Computed values

| crystal | case | method | remark | k<sub>B</sub> T² d ln k<sub>des</sub>/dT for the gaseous product at 250 °C [eV] | log10 of the first-order rate constant for desorption of the gaseous product in s⁻¹ at 250 °C |
|---|---|---|---|---|---|
| O-Ru(PhEt)(Et-chd·H)* on a-SiO<sub>2</sub> (4.1 OH per nm²), formed by reaction of Ru(PhEt)(Et-chd) with O-H* | reaction Ru(PhEt)(Et-chd·H)* + H2 → RuH(PhEt)* + Et-chd·H2, cell footprint 1.45 nm², gas pressure set to 10 Pa | transition-state theory on optB88-vdW//r2SCAN+rVV10 | not checked against measurements; one patch of a glass that a learned potential made; the precursor's own reaction is doubtful; the slab has a lower form | 0.79 | 9.8 |